| compound | symmetry | case | functional | remark | result |
|---|---|---|---|---|---|
| (11-20)-oriented hexagonal ordered CaCuP0.5As0.5 surface | P-6m2 | 8.1 Å slab | N12-SX | - | calculated VBM–CBM gap 1.42 eV |
| Ti5Pt3 | P63/mcm | neutral Ti vacancy (8-fold site), 32-atom cell, Ti-rich | r2SCAN+SOC | doubtful: it includes the strain energy of another functional's geometry | ΔEf 1.67 eV |
| PdPtScZr | - | (110)-oriented film, ≈9-Å-thick layer | HSE06 | - | WF 3.64 eV |
| tetragonal FeTi4 | I4/m | - | MACE-MPA-0 (machine-learned potential) | - | E_form -0.14 eV per atom |
| AgNi2GaF8 | Cmmm | (010) surface, 10.1 Å film | SevenNet-0 (machine-learned potential) | - | specific surface energy 0.28 J/m^2 |
| monoclinic Cu2SnTe3 | Cm | cadmium substitutional on copper, 1 out of 10 | BEEF-vdW | doubtful: it includes the strain energy of another functional's geometry | substitution energy E_sub -0.23 eV |
| (110)-oriented tetragonal GaTi3Zn2 surface | P4/mmm | 4.0 Å slab | HISS+SOC | - | WF 3.81 eV |
| trigonal AgAl2Co | P-3m1 | - | r²SCAN | - | atomic volume 14.2 Å3/atom |